* AlPOS3 (P1): PBEsol G_VRH 18.65 GPa, Young's modulus (Voigt–Reuss–Hill average) 44.99 GPa, Poisson's ratio (Voigt–Reuss–Hill average) 0.206, isotropic aggregate V_P 4.684 km/s, v_t (polycrystal) 2.849 km/s
* SnPtO4 (I4_1md): SevenNet-l3i5 (machine-learned potential) G_VRH 64.59 GPa, Young's modulus (Voigt–Reuss–Hill average) 175.2 GPa, elastic stiffness c11 387.7 GPa, elastic stiffness c12 30.21 GPa, elastic stiffness c13 157.6 GPa, elastic stiffness c33 383.9 GPa
* Pb6CdSTe6 (R3m): GFN1-xTB (tight binding) G_VRH 26.81 GPa, Young's modulus (Voigt–Reuss–Hill average) 71.12 GPa, elastic stiffness c11 116.6 GPa, elastic stiffness c12 41.52 GPa, elastic stiffness c13 58.36 GPa, elastic stiffness c33 73.70 GPa
* MoRh6Ga (P4/mmm): PET-OMAD-S (machine-learned potential) G_VRH 133.5 GPa, Young's modulus (Voigt–Reuss–Hill average) 340.1 GPa, elastic stiffness c11 450.0 GPa, elastic stiffness c12 112.3 GPa, elastic stiffness c13 187.2 GPa, elastic stiffness c33 385.9 GPa
* TlSiS3 (P-31m): PET-OMat-S+D3(BJ) (machine-learned potential) G_VRH 12.85 GPa, Young's modulus (Voigt–Reuss–Hill average) 32.87 GPa, elastic stiffness c11 86.47 GPa, elastic stiffness c12 30.97 GPa, elastic stiffness c13 9.27 GPa, elastic stiffness c33 18.85 GPa
* KRb2Cu3AsP (R3m): PET-MAD-S 1.6 (machine-learned potential) G_VRH 12.56 GPa, Young's modulus (Voigt–Reuss–Hill average) 33.04 GPa, highest Γ-point phonon frequency of the simulation cell 375.9 cm^-1, formation energy referenced to the R-3m phases of KRb2Cu3P2 and KRb2Cu3As2 -1.242 meV/atom, Poisson's ratio (Voigt–Reuss–Hill average) 0.315, isotropic aggregate V_P 3.407 km/s
* V3MoRu2 (P4/mmm): PET-OMAD-S (machine-learned potential) G_VRH 91.38 GPa, Young's modulus (Voigt–Reuss–Hill average) 243.3 GPa, elastic stiffness c11 363.2 GPa, elastic stiffness c12 185.7 GPa, elastic stiffness c13 169.2 GPa, elastic stiffness c33 387.6 GPa
* TiRuNiAl (P4mm): MACE-MPA-0 (machine-learned potential) G_VRH 83.50 GPa, Young's modulus (Voigt–Reuss–Hill average) 217.4 GPa, elastic stiffness c11 293.1 GPa, elastic stiffness c12 135.5 GPa, elastic stiffness c13 125.2 GPa, elastic stiffness c33 288.2 GPa
* KGeAs (P3m1): PBEsol G_VRH 20.23 GPa, Young's modulus (Voigt–Reuss–Hill average) 50.73 GPa, elastic stiffness c11 75.10 GPa, elastic stiffness c12 18.60 GPa, elastic stiffness c13 19.71 GPa
* C2HgN2Te2 (P2_1/c): PET-MAD-S 1.6+D3(BJ) (machine-learned potential) (remark: doubtful: it relaxed to a cell whose proportions differ from the given one's by over 8%) G_VRH 5.51 GPa, Young's modulus (Voigt–Reuss–Hill average) 14.65 GPa, Poisson's ratio (Voigt–Reuss–Hill average) 0.331
* Ru2IrNi2Al5 (P4mm): PET-OMat-S (machine-learned potential) G_VRH 99.85 GPa, Young's modulus (Voigt–Reuss–Hill average) 253.8 GPa, elastic stiffness c11 285.0 GPa, elastic stiffness c12 134.2 GPa, elastic stiffness c13 129.7 GPa, elastic stiffness c33 305.1 GPa
* CdHg2ZnTe4 (Pmm2): MACE-MPA-0 (machine-learned potential) G_VRH 14.58 GPa, Young's modulus (Voigt–Reuss–Hill average) 38.59 GPa, Poisson's ratio (Voigt–Reuss–Hill average) 0.323, isotropic aggregate V_P 2.940 km/s, v_t (polycrystal) 1.503 km/s, Θ_D (elastic) 153.2 K